Computed values

DFT (r2SCAN) run on HfZrTiNi4As4 in Pm finished: average QTAIM charge of Hf = 1.71 e, average QTAIM charge of Zr = 1.62 e, average QTAIM charge of Ti = 1.40 e, average QTAIM charge of Ni = -0.20 e, average QTAIM charge of As = -0.98 e
DFT (r2SCAN) run on BiSc5Se4 in Immm finished: cell volume per atom = 21.7 Å³ per atom
DFT (r2SCAN) run on SrAgGaSn2 in I-4m2, no. 119 finished: electric field gradient Vzz at Ga = -5.71 ×10²¹ V/m², electric field gradient asymmetry η at the gallium nucleus = 0.00, magnitude of e²qQ/h at the Ga site = 23.6 MHz, highest Ga NQR frequency = 11.8 MHz, electric field gradient Vzz at Sn = -11.7 ×10²¹ V/m², electric field gradient asymmetry η at the tin nucleus = 0.08
DFT (r2SCAN) run on SmPtGa in Pnma, no. 62 finished: CIELAB lightness = 75, CIELAB a* (+ red, − green) = 5, colour coordinate b* = 5, CIELAB chroma = 7
r2SCAN+U+rVV10 run on Cs2InVBr6 in Fm-3m, no. 225 finished: maximum spin moment within an atomic sphere = 1.91 μB
r2SCAN shifted to the HSE06 gap run on T2-MgAl2C2 finished: refractive index n (λ → ∞) = 2.63, optical permittivity ε_opt = 6.91, real refractive index (589 nm) = 2.76, optical birefringence (λ → ∞) = 0.196, double refraction for 589 nm light = 0.251, lowest photon energy with direct absorption coefficient α_dir ≥ 1 μm⁻¹ = 3.84 eV
DFT (r2SCAN) run on TaNb4W3 in Pmna, no. 53 finished: plasma energy = 7.36 eV, root-mean-square Fermi velocity = 6.14 ×10⁵ m/s, electrical resistivity times electron MFP = 6.13 ×10⁻¹⁶ Ω m², lowest free-carrier plasma energy = 7.35 eV, highest plasma frequency ωp in any direction = 7.38 eV, figure of merit ρλ along the optimal transport axis = 6.06 ×10⁻¹⁶ Ω m²
DFT (r2SCAN) run on GdCd4O(BO3)3 in Cm, no. 8 finished: electron effective mass along b = 0.38 m₀, me* (14° from a*) = 0.39 m₀, conduction-band effective mass at 14° from the c axis = 0.45 m₀
r2SCAN+rVV10 run on Sr4PbCl10 in I4/m, no. 87 finished: minimum Pb–Cl interatomic distance = 3.01 angstrom, minimum Sr–Cl interatomic distance = 3.01 angstrom
DFT (r2SCAN) run on Cu2MnTe2 in F-43m, no. 216 finished: heat of formation = -0.25 eV per atom
DFT (r2SCAN) run on La3CrWO6S3 in P63/m finished: mh* (ab plane) = 6.9 m₀, hole effective mass along the c axis = 0.82 m₀
r2SCAN+U run on K3Ba2UO6 in C2/m, no. 12 finished: elastic modulus c46 = -4.1 GPa
DFT (r2SCAN) run on Ca2Mg3Ga in R-3m, no. 166 finished: CIELAB lightness = 88, CIELAB a* (+ red, − green) = -2, colour coordinate b* = 13, CIELAB chroma = 13
DFT (r2SCAN) run on Sr2Cu3Ga4Ge in P-4m2, no. 115 finished: 4s-projected electron count per Ge site in the occupied bands = 1.4, EF-referenced center of mass of the occupied Ge 4s partial DOS = -8.79 eV, 4p-projected electron count per Ge site in the occupied bands = 3.0, EF-referenced center of mass of the occupied Ge 4p partial DOS = -3.65 eV
r2SCAN shifted to the HSE06 gap run on RhF3 in C2/c finished: theoretical energy difference ΔE (absorption onset minus band gap) = 0.10 eV, lowest photon energy with direct absorption coefficient α_dir ≥ 10 μm⁻¹ = 2.54 eV, linear absorption coefficient (direct transitions, 589 nm) = 0.00 per μm, ideal solar cell efficiency for a 0.5 μm thick absorber with direct absorption only = 12.6 %
hybrid DFT (HSE06) run on Na4BaBi2 in R-3m, no. 166 finished: theoretical minimum vertical gap between the valence and conduction bands = 0.67 eV, theoretical band gap including spin-orbit coupling = 0.08 eV, theoretical minimum direct band gap with spin-orbit coupling = 0.08 eV
DFT (r2SCAN) run on CuZn2Ga6 in R3, no. 146 finished: maximum ρλ over the transport axes = 11.5 ×10⁻¹⁶ Ω m²
DFT (r2SCAN) run on La2ScPt7P3 in I-4m2, no. 119 finished: interband ε2 at 3 eV = 14, interband ε2 at 5 eV = 9.6
DFT (r2SCAN) run on Pt2NbGa in P6_3/mmc, no. 194 finished: magnitude of e²qQ/h at the Ga site = 48.7 MHz, highest Ga NQR frequency = 24.4 MHz
r2SCAN+rVV10 run on AlP3N3Cl9 in Pmn21 finished: minimum P–N interatomic distance = 1.56 angstrom, minimum Al–N interatomic distance = 1.97 angstrom, minimum P–Cl interatomic distance = 1.97 angstrom, minimum Al–Cl interatomic distance = 2.12 angstrom
DFT (r2SCAN) run on barium aluminum tantalate in R-3m, no. 166 finished: E(VB) − E(VB−1) = 0.14 eV
DFT (r2SCAN) run on MgIrAsO6 in P-31c, no. 163 finished: 5d-projected electron count per Ir site in the occupied bands = 6.4, EF-referenced center of mass of the occupied Ir 5d partial DOS = -4.31 eV, 4s-projected electron count per As site in the occupied bands = 0.7, EF-referenced center of mass of the occupied As 4s partial DOS = -10.31 eV, 4p-projected electron count per As site in the occupied bands = 1.1, EF-referenced center of mass of the occupied As 4p partial DOS = -6.94 eV
hybrid DFT (HSE06) run on Ba3Ti4Ta4O21 in C2/c, no. 15 finished: theoretical minimum vertical gap between the valence and conduction bands = 3.80 eV, theoretical band gap including spin-orbit coupling = 3.80 eV, theoretical minimum direct band gap with spin-orbit coupling = 3.80 eV
r2SCAN+rVV10 run on ZnAl2TeSe3 in P1, no. 1 finished: theoretical minimum vertical gap between the valence and conduction bands = 2.41 eV, theoretical band gap including spin-orbit coupling = 2.30 eV
DFT (r2SCAN) run on ordered BaIn1.5Al2.5 in P-4m2, no. 115 finished: theoretical bandgap energy = 0.00 eV
DFT (r2SCAN) run on Ca2LaPt in Pnma, no. 62 finished: electronic density of states N(EF) with SO coupling = 0.95 per eV per atom, cohesive energy with SOC = 3.90 eV per atom
hybrid DFT (HSE06) run on LiFeInF6 in P4_2nm, no. 102 finished: theoretical bandgap energy = 2.81 eV
DFT (r2SCAN) run on HfZrBiP in P6_3mc, no. 186 finished: density of electronic states at εF = 0.24 per eV per atom
DFT (r2SCAN) run on Sc6Co2Sb in Immm finished: first-neighbor distance r(Co–Co) = 2.18 angstrom, minimum Sc–Co interatomic distance = 2.45 angstrom, minimum Sc–Sb interatomic distance = 2.90 angstrom
r2SCAN+rVV10 run on C11H9Cl2N3O4 in P-1 finished: electron effective mass along a = 0.88 m₀
r2SCAN+rVV10 run on BaPtBiSb in Cmcm, no. 63, 121Sb Mössbauer effect finished: isomeric shift of Sb referred to InSb = -0.46 mm/s, nuclear quadrupole coupling constant of antimony = -13.83 mm/s, electric field gradient Vzz at Sb = 31.5 ×10²¹ V/m², electric field gradient asymmetry η at the antimony nucleus = 0.70
DFT (r2SCAN) run on Pt3Bi2Sb in Cmcm, no. 63 finished: CIELAB lightness = 86, CIELAB a* (+ red, − green) = 1, colour coordinate b* = 8, CIELAB chroma = 8